Calculated properties

At the SCAN level, Ir1 Pt3 Si4 (Pm, No. 6) (+2.4% equibiaxial strain in (010)) shows an average DOS within approximately ±0.2 eV of the Fermi level of 0.229 states/eV per atom.

According to PBE, CuZr (Pm-3m) (-0.8% uniaxial strain along [110]) has an average DOS within approximately ±0.2 eV of the Fermi level of 1.279 states/eV per atom, an average electron speed at the Fermi level of 3.026 10⁵ m/s, a spin polarization near E_F of -8.10 %, a maximum spin magnetic moment on a single atom of 0.167 μB, an energy relative to the unstrained structure of 0.381 meV per atom and an applied uniaxial stress (σ > 0 for tension) of -0.708 GPa.

At the PBEsol level, B1 P2 Sc1 (P-3m1, No. 164) shows an average DOS within approximately ±0.2 eV of the Fermi level of 0.270 states/eV per atom.

At the PBE level, Cd1 Hf2 (I4/mmm, No. 139) shows an average DOS within approximately ±0.2 eV of the Fermi level of 0.678 states/eV per atom and an average electron speed at the Fermi level of 3.329 10⁵ m/s.